Simulation summary

- LiAg₂PuO₄ (P2/m, No. 10): DFT-HSE06 theoretical minimum direct band gap 2.54 eV
- Li₂CeAs₂ (P3̄m1, No. 164): DFT-HSE06 theoretical minimum direct band gap 1.60 eV, theoretical Eg (with SOC) 1.12 eV